Calculated properties

Task: estimate the r²SCAN result for PtIn3 [Immm].
Answer: ρ_calc 9.49 g/cm3, formation energy ΔEcp relative to the most competing phases 28 meV per atom, atomization energy per atom 3.64 eV/atom and electronic density of states at the Fermi level N(EF) 0.32 per eV per atom